| crystal | space group | functional | V/N [A^3/atom] |
|---|---|---|---|
| ordered ZrTe$_{0.25}$Se$_{0.75}$ | Pmm2 | mBEEF | 20.7 |